Simulation summary

r2SCAN on HSE06 geometries gives an aluminum-on-titanium substitution neighboring an oxygen monovacancy in tetragonal strontium titanate (charge +2, spin 1/2, on the O site with 4 Sr and 2 Ti at a mean 2.49 Å, about C1 symmetry, nucleus: O with 2 Ti at 1.93 to 2.00 Å and 3 Sr at 2.60 to 2.81 Å, 2.89 Å from the atom with the most spin, mean of 2 alike) (remark: some of the distortion may be the host's own) a quadrupole coupling eQVzz/h of ¹⁷O of -1.16 MHz and a net spin on the atom (in its Voronoi cell) of 0.030 electrons.

DFT (PBEsol) predicts that F at the coincidence-lattice interface between Cu(111) and Si-terminated 3C-SiC(111) (one impurity atom per 0.72 nm², near-coincidence match of 13:9 surface cells, in-plane rotation 13.9°, misfit accommodated by straining SiC -1.4% and -1.4%) (remark: not checked against measurements; an idealized interface, with no sites tried inside the SiC) has a segregation energy from a substitutional site in bulk Cu (negative if bound) (most stable site) of -2.19 eV.

r2SCAN meta-GGA predicts that an In atom (bonded to 5 O; 3.82 Å from the defect) at an O vacancy (charge 0; the missing O was bonded to 2 In and 2 Zn; nearest metals In at 1.9 Å, In at 1.9 Å, Zn at 2.2 Å, Zn at 2.3 Å and Ga at 3.4 Å) in InGaZnO4 (amorphous, quench rate = 3 K/ps) (remark: not checked against measurements; a learned potential made the glass; with the core hole its sign may differ) has an initial-state In 1s binding-energy shift (relative to its element's mean in the defect-free film) of 0.04 eV and an initial-state In 1s binding-energy shift (relative to the same atom without the defect) of 0.25 eV.

r2SCAN meta-GGA predicts that an ordered alloy formed by replacing 1 out of every 8 P atoms with N in indium phosphide (InP) in No. 216 (charge-neutral In8P7N cell with F-43m symmetry, under [111] uniaxial tensile stress, remaining stresses zero) has a volume change (at 1% tensile strain) of 0.5 %, a volume change (at 2.5% tensile strain) of 1.4 %, a volume change (at 5% tensile strain) of 2.9 %, a volume change (at 7.5% tensile strain) of 4.4 %, a volume change (at 8.8% tensile strain) of 5.3 % and a volume change (at 10% tensile strain) of 6.3 %.